According to GGA-PBEsol, the (100) surface of Y2Cr2CSi2 (C2/m) (4.3 Å film) has a work function of 3.73 eV.

According to HSE06, the (101) surface of ThCuPO (P4/nmm) (10.5 Å film) has a work function of 4.13 eV.

According to rMS-RPBEl, TiVSi4(1 1 0) (F222, no. 22) (8.1 Å slab) has a work function of 3.96 eV.

At the rMS-RPBEl level, the (110) surface of Zr2Ti2CrN5 (I4/mmm) (8.7 Å film) shows a work function of 2.28 eV.